DFT results

Task: estimate the r²SCAN+rVV10 result for Ta-Al-Hf-O glass (cation ratio Ta:Al:Hf = 48:27:25) (remark: a learned potential made the glass).
Answer: mean Born charge (Al) 3.15 e, mean Born charge (Hf) 5.02 e, mean Born charge (O) -2.30 e and mean Born charge (Ta) 5.71 e

Q: What does r²SCAN+rVV10 give for Si$_{0.437}$N$_{0.563}$:H glass (5 at.% H, mass density 2.8 g cm⁻³) (remark: a learned potential made the glass)?
A: The mean Born charge (H) is 0.14 e, the mean Born charge (N) is -2.48 e and the mean Born charge (Si) is 3.20 e.

Task: estimate the r²SCAN+rVV10 result for Al-Si-P-O glass (cation ratio Al:Si:P = 45:43:12) (remark: a learned potential made the glass).
Answer: mean Born charge (Al) 2.74 e, mean Born charge (O) -1.65 e, mean Born charge (P) 3.53 e and mean Born charge (Si) 3.19 e

Task: estimate the r²SCAN+rVV10 result for amorphous Si77B23 oxide (remark: a learned potential made the glass).
Answer: mean Born charge (B) 2.20 e, mean Born charge (O) -1.57 e and mean Born charge (Si) 3.21 e

Q: What does r²SCAN+rVV10 give for Si$_{29.3}$Al$_{12.6}$O$_{19.2}$N$_{38.9}$ glass (remark: a learned potential made the glass)?
A: The mean Born charge (Al) is 2.76 e, the mean Born charge (N) is -2.33 e, the mean Born charge (O) is -1.99 e and the mean Born charge (Si) is 3.23 e.

Task: estimate the r²SCAN+rVV10 result for amorphous Zr73Hf19Si8 oxide (remark: a learned potential made the glass).
Answer: mean Born charge (Hf) 5.00 e, mean Born charge (O) -2.51 e, mean Born charge (Si) 3.68 e and mean Born charge (Zr) 5.16 e

Task: estimate the r²SCAN+rVV10 result for Al$_{25.6}$Si$_{13.8}$O$_{49.7}$N$_{10.9}$ glass (remark: a learned potential made the glass).
Answer: mean Born charge (Al) 2.78 e, mean Born charge (N) -2.12 e, mean Born charge (O) -1.85 e and mean Born charge (Si) 3.18 e

Task: estimate the r²SCAN+rVV10 result for amorphous Zn75Si25 oxide (remark: a learned potential made the glass).
Answer: mean Born charge (O) -1.87 e, mean Born charge (Si) 3.16 e and mean Born charge (Zn) 2.07 e

Task: estimate the r²SCAN+rVV10 result for Ti-Zr-Nb-O glass (cation ratio Ti:Zr:Nb = 38:33:29) (remark: a learned potential made the glass).
Answer: mean Born charge (Nb) 6.16 e, mean Born charge (O) -2.57 e, mean Born charge (Ti) 5.12 e and mean Born charge (Zr) 5.52 e

Task: estimate the r²SCAN+rVV10 result for ITZO glass (Zn:Sn:In = 38:37:25) (remark: a learned potential made the glass).
Answer: mean Born charge (In) 3.31 e, mean Born charge (O) -2.09 e, mean Born charge (Sn) 4.00 e and mean Born charge (Zn) 2.17 e

Task: estimate the r²SCAN+rVV10 result for amorphous La2O3 (remark: a learned potential made the glass).
Answer: mean Born charge (La) 4.03 e and mean Born charge (O) -2.68 e

Q: What does r²SCAN+rVV10 give for amorphous Ta76Bi24 oxide (remark: a learned potential made the glass)?
A: The mean Born charge (Bi) is 4.34 e, the mean Born charge (O) is -2.53 e and the mean Born charge (Ta) is 6.11 e.

Q: What does r²SCAN+rVV10 give for In-Si-O glass (cation ratio In:Si = 73:27) (remark: a learned potential made the glass)?
A: The mean Born charge (In) is 3.26 e, the mean Born charge (O) is -1.99 e and the mean Born charge (Si) is 3.25 e.

Task: estimate the r²SCAN+rVV10 result for Hf-Sc-Al-O glass (cation ratio Hf:Sc:Al = 58:23:19) (remark: a learned potential made the glass).
Answer: mean Born charge (Al) 2.98 e, mean Born charge (Hf) 4.87 e, mean Born charge (O) -2.38 e and mean Born charge (Sc) 3.75 e

Task: estimate the r²SCAN+rVV10 result for Si-Na-Li-O glass (cation ratio Si:Na:Li = 62:20:18) (remark: a learned potential made the glass).
Answer: mean Born charge (Li) 1.02 e, mean Born charge (Na) 1.08 e, mean Born charge (O) -1.61 e and mean Born charge (Si) 3.07 e

Q: What does r²SCAN+rVV10 give for Si-B-O glass (cation ratio Si:B = 69:31) (remark: a learned potential made the glass)?
A: The mean Born charge (B) is 2.19 e, the mean Born charge (O) is -1.58 e and the mean Born charge (Si) is 3.24 e.

Q: What does r²SCAN+rVV10 give for Al/La-doped HfO$_{2}$ glass (5 cation % Al and 5 cation % La) (remark: a learned potential made the glass)?
A: The mean Born charge (Al) is 3.02 e, the mean Born charge (Hf) is 4.97 e, the mean Born charge (La) is 4.32 e and the mean Born charge (O) is -2.48 e.

Task: estimate the r²SCAN+rVV10 result for Al-Hf-O glass (cation ratio Al:Hf = 59:41) (remark: a learned potential made the glass).
Answer: mean Born charge (Al) 2.93 e, mean Born charge (Hf) 4.76 e and mean Born charge (O) -2.16 e

Task: estimate the r²SCAN+rVV10 result for amorphous Al53Ba22Hf13Sr12 oxide (remark: a learned potential made the glass).
Answer: mean Born charge (Al) 2.58 e, mean Born charge (Ba) 2.66 e, mean Born charge (Hf) 4.35 e, mean Born charge (O) -2.02 e and mean Born charge (Sr) 2.45 e

Task: estimate the r²SCAN+rVV10 result for Sn-Ga-O glass (cation ratio Sn:Ga = 66:34) (remark: a learned potential made the glass).
Answer: mean Born charge (Ga) 3.09 e, mean Born charge (O) -2.04 e and mean Born charge (Sn) 4.07 e

Q: What does r²SCAN+rVV10 give for Hf-Ta-O glass (cation ratio Hf:Ta = 52:48) (remark: a learned potential made the glass)?
A: The mean Born charge (Hf) is 5.19 e, the mean Born charge (O) is -2.51 e and the mean Born charge (Ta) is 6.12 e.

Q: What does r²SCAN+rVV10 give for La-Ta-O glass (cation ratio La:Ta = 51:49) (remark: a learned potential made the glass)?
A: The mean Born charge (La) is 4.31 e, the mean Born charge (O) is -2.44 e and the mean Born charge (Ta) is 5.39 e.

Q: What does r²SCAN+rVV10 give for Hf-Al-Y-La-O glass (cation ratio Hf:Al:Y:La = 51:20:15:14) (remark: a learned potential made the glass)?
A: The mean Born charge (Al) is 2.88 e, the mean Born charge (Hf) is 4.78 e, the mean Born charge (La) is 4.21 e, the mean Born charge (O) is -2.38 e and the mean Born charge (Y) is 3.84 e.

Q: What does r²SCAN+rVV10 give for Al-Ti-Zr-Hf-O glass (cation ratio Al:Ti:Zr:Hf = 29:27:25:19) (remark: a learned potential made the glass)?
A: The mean Born charge (Al) is 3.10 e, the mean Born charge (Hf) is 4.98 e, the mean Born charge (O) is -2.36 e, the mean Born charge (Ti) is 4.62 e and the mean Born charge (Zr) is 5.11 e.

Q: What does r²SCAN+rVV10 give for germanium-tellurium-selenium-sulfur glass (40 at.% Ge, 21 at.% Te, 18 at.% Se and 21 at.% S) (remark: a learned potential made the glass)?
A: The mean Born charge (Ge) is 2.35 e, the mean Born charge (S) is -1.98 e, the mean Born charge (Se) is -1.70 e and the mean Born charge (Te) is -1.00 e.

Q: What does r²SCAN+rVV10 give for IGO glass (Ga:In = 62:38) (remark: a learned potential made the glass)?
A: The mean Born charge (Ga) is 2.95 e, the mean Born charge (In) is 3.26 e and the mean Born charge (O) is -2.05 e.

Q: What does r²SCAN+rVV10 give for Ga-Si-O glass (cation ratio Ga:Si = 70:30) (remark: a learned potential made the glass)?
A: The mean Born charge (Ga) is 2.89 e, the mean Born charge (O) is -1.82 e and the mean Born charge (Si) is 3.27 e.

Task: estimate the r²SCAN+rVV10 result for indium-germanium-tellurium glass (12 at.% In, 17 at.% Ge and 71 at.% Te) (remark: a learned potential made the glass).
Answer: mean Born charge (Ge) 2.24 e, mean Born charge (In) 2.88 e and mean Born charge (Te) -1.03 e

Q: What does r²SCAN+rVV10 give for Si$_{20.6}$Al$_{18.3}$O$_{45.8}$N$_{15.3}$ glass (remark: a learned potential made the glass)?
A: The mean Born charge (Al) is 2.71 e, the mean Born charge (N) is -2.14 e, the mean Born charge (O) is -1.81 e and the mean Born charge (Si) is 3.20 e.

Task: estimate the r²SCAN+rVV10 result for amorphous Ta58Pb36Nb6 oxide (remark: a learned potential made the glass).
Answer: mean Born charge (Nb) 5.74 e, mean Born charge (O) -2.49 e, mean Born charge (Pb) 3.24 e and mean Born charge (Ta) 5.78 e

Task: estimate the r²SCAN+rVV10 result for Zn-Sn-Mg-O glass (cation ratio Zn:Sn:Mg = 40:39:21) (remark: a learned potential made the glass).
Answer: mean Born charge (Mg) 2.10 e, mean Born charge (O) -2.03 e, mean Born charge (Sn) 3.88 e and mean Born charge (Zn) 2.17 e

Q: What does r²SCAN+rVV10 give for germanium-phosphorus-tellurium-sulfur glass (32 at.% Ge, 12 at.% P, 18 at.% Te and 38 at.% S) (remark: a learned potential made the glass)?
A: The mean Born charge (Ge) is 2.29 e, the mean Born charge (P) is 0.45 e, the mean Born charge (S) is -1.71 e and the mean Born charge (Te) is -0.74 e.